Computed values

## magnesium monoxide (Fm-3m, No. 225), (0 0 1) surface, slab thickness = 12.6 Å
vdW-DF-cx results
surface energy γ: 1.28 J m-2
experiment: surface energy = 1.2 J/m² ((001) face, extrapolated to 0 K)

## CaPd2Ge2 (I4/mmm), (100) surface, 8.5 Å film
DFT (LDA) results
remark: doubtful: it includes the strain energy of another functional's geometry
surface energy γ: 1.20 J m-2

## WC-type tantalum(IV) carbide, (11-20) surface, slab thickness = 9.1 Å
PET-MAD-S 1.6 (machine-learned potential) results
surface energy γ: 2.79 J m-2
experiment: TaC (phase not stated): mean surface energy = 1.29 J/m² (1373 K)

## Ba2ScTaS6 (R-3), (11-20) surface, 7.1 Å film
PET-OMAD-S (machine-learned potential) results
surface energy γ: 0.46 J m-2

## B2NP (R3m, No. 160), (11-20) surface, slab thickness = 8.7 Å
PW91 results
remark: doubtful: it includes the strain energy of another functional's geometry
surface energy γ: 0.42 J m-2

## strontium sulphite (P21/m, No. 11), (0 1 0) surface, slab thickness = 10.5 Å
MACE-MPA-0 (machine-learned potential) results
surface energy γ: 0.51 J m-2

## NbO4Ti (I-4m2, No. 119), (1 0 0) surface, slab thickness = 3.9 Å
DFT (r2SCAN) results
surface energy γ: 0.70 J m-2

## Mg2Si (Fm-3m), (110) surface, 4.5 Å film
PET-OMAD-S (machine-learned potential) results
surface energy γ: 0.81 J m-2